In2BaTe4 (Cccm) / r2SCAN+rVV10 / centre of gravity of the occupied Te 5s states with respect to the top of the valence band -10.22 eV / 5p orbital population per Te atom (occupied states) 4.6 / centre of gravity of the occupied Te 5p states with respect to the top of the valence band -1.57 eV
NiGeS3 (C2/m) / r2SCAN+rVV10 / centre of gravity of the occupied S 3p states with respect to the top of the valence band -3.52 eV
Tm11Cs3Te18 (C2/m) / r2SCAN+rVV10 / centre of gravity of the occupied Te 5p states with respect to the top of the valence band -2.00 eV
NbSe2ICl (P-1) / r2SCAN+rVV10 / centre of gravity of the occupied Cl 3p states with respect to the top of the valence band -3.73 eV